Calculated properties

Task: estimate the DFT (r2SCAN) result for a neutral Zn vacancy in Cd3ZnSSe3 (space group Pm) (32-atom cell, from the pure elements).
Answer: defect formation energy 3.80 eV

Task: estimate the PET-OMAD-S (machine-learned potential) result for neutral antisite Ti on the Al sublattice in Ti2AlC (space group No. 166) (28-atom cell, chemical potentials of the pure elements).
Answer: defect formation energy 0.90 eV

Task: estimate the PET-OMAD-S (machine-learned potential) result for a neutral C vacancy (next to 3 Al and 3 Ti) in Al4Ti3C6 (space group R-3m) (52-atom cell, from the pure elements).
Answer: defect formation energy 0.54 eV

Q: What does PET-OMAD-S (machine-learned potential) give for a neutral N interstitial in MgAu6Zn5 (space group C2/m) (24-atom cell, from the pure elements)?
A: The defect formation energy is 2.04 eV.

Q: What does r²SCAN+rVV10 give for neutral antisite Sn on the Cd sublattice (site 2 of 2) in Cd3SnS4 (space group No. 123) (32-atom cell, chemical potentials of the pure elements) (remark: doubtful: it includes the strain energy of another functional's geometry)?
A: The defect formation energy is 0.66 eV.

Q: What does SCAN+rVV10 give for a neutral Br interstitial in Na2CdSnBr6 (space group R3) (30-atom cell, from the pure elements) (remark: doubtful: it includes the strain energy of another functional's geometry)?
A: The defect formation energy is 0.17 eV.

Task: estimate the DFT-LDA result for a neutral Si vacancy in Ge5Si (space group No. 155) (48-atom supercell, Ge-rich conditions) (remark: doubtful: it includes the strain energy of another functional's geometry).
Answer: defect formation energy 2.56 eV

Task: estimate the DFT (PBEsol) result for neutral interstitial Al in BaAl2S4 (space group No. 125) (28-atom cell, chemical potentials of the pure elements).
Answer: defect formation energy 2.65 eV

Q: What does hybrid DFT (HSE06) give for a neutral Cu vacancy (next to 10 Cu) in CaCu11Si (space group P-1) (26-atom cell, from the pure elements) (remark: doubtful: it includes the strain energy of another functional's geometry)?
A: The defect formation energy is 0.91 eV.

Q: What does DFT (PBEsol) give for neutral antisite Sb on the In sublattice (site 1 of 3) in In3Au4Sb3Bi2 (space group No. 8) (36-atom cell, chemical potentials of the pure elements)?
A: The defect formation energy is 0.62 eV.

Q: What does DFT-LDA give for a neutral Y vacancy (next to 2 Bi, 6 Mg and 6 Y) in Mg5Y6Bi (space group No. 71) (24-atom cell, chemical potentials of the pure elements) (remark: doubtful: it includes the strain energy of another functional's geometry)?
A: The defect formation energy is 1.63 eV.

Task: estimate the DFT (PBEsol) result for neutral interstitial O in ScHfPd4Ga2 (space group No. 187) (32-atom cell, chemical potentials of the pure elements).
Answer: defect formation energy -2.62 eV

Q: What does hybrid DFT (HSE06) give for a neutral O vacancy (site 8 of 12) in V5O12 (space group P1) (34-atom cell, O-rich)?
A: The defect formation energy is 1.75 eV.

Task: estimate the MACE-MPA-0 (machine-learned potential) result for neutral antisite Au on the Pd sublattice (next to 4 Au, 6 Pd and 2 Sb) in Pd5Au2Sb (space group No. 12) (32-atom cell, chemical potentials of the pure elements).
Answer: defect formation energy 0.33 eV

Task: estimate the SevenNet-l3i5 (machine-learned potential) result for neutral antisite Bi on the I sublattice in YbBi2O4I (space group No. 123) (32-atom cell, chemical potentials of the pure elements).
Answer: defect formation energy 0.89 eV

Q: What does vdW-DF2 give for a neutral Mg vacancy (next to 12 Mg) in Mg14NbBi (space group No. 187) (48-atom cell, chemical potentials of the pure elements) (remark: doubtful: it includes the strain energy of another functional's geometry)?
A: The defect formation energy is 0.29 eV.

Task: estimate the r²SCAN+SOC result for neutral interstitial H in Zr2S3 (space group No. 148) (40-atom supercell, Zr-rich conditions) (remark: doubtful: it includes the strain energy of another functional's geometry).
Answer: defect formation energy 0.54 eV

Q: What does PET-MAD-S 1.6 (machine-learned potential) give for a neutral As vacancy (site 1 of 2) in Ca8As5S (space group No. 82) (28-atom cell, chemical potentials of the pure elements)?
A: The defect formation energy is 1.57 eV.

Task: estimate the DFT (r2SCAN) result for neutral antisite Al on the Zn sublattice (next to 3 Al and 6 Mg) in MgZnAl (space group No. 157) (27-atom cell, chemical potentials of the pure elements).
Answer: defect formation energy 0.31 eV

Task: estimate the SevenNet-0 (machine-learned potential) result for a neutral Ga vacancy in YRu2Ga2B (space group No. 123) (24-atom cell, chemical potentials of the pure elements).
Answer: defect formation energy 2.04 eV

Task: estimate the DFT (PBEsol) result for a neutral Pt vacancy in V6PtNi (space group No. 200) (32-atom cell, chemical potentials of the pure elements).
Answer: defect formation energy 4.80 eV

Q: What does optB88-vdW give for a neutral Zr vacancy in Zr2Ru3In (space group No. 123) (24-atom cell, chemical potentials of the pure elements) (remark: doubtful: it includes the strain energy of another functional's geometry)?
A: The defect formation energy is 4.89 eV.

Q: What does hybrid DFT (HSE06) give for a neutral H interstitial in MnPdP (space group P-62m) (27-atom cell, from the pure elements) (remark: doubtful: it includes the strain energy of another functional's geometry)?
A: The defect formation energy is 1.40 eV.

Q: What does hybrid DFT (HSE06) give for a neutral Cd vacancy in CdSnSiO5 (space group No. 15) (48-atom cell, chemical potentials of the pure elements)?
A: The defect formation energy is 6.04 eV.